compound  theory  remark  thermochemical threshold at 0 K [eV]
dissociative attachment (e + AlCl → Al + Cl⁻, gas phase)  PBE0-D3(BJ)//ωB97X-D3(BJ)  not checked against measurements  1.58
the gas-phase dissociative ionization e⁻ + Ir(NMe2)3 → Ir(NMe2)2 + NMe2⁺ + 2 e⁻  PBE0-D3(BJ)//ωB97X-D3(BJ)  not checked against measurements; a ground state's spin is unsure; the ion is taken intact, though it has a lower isomer  11.63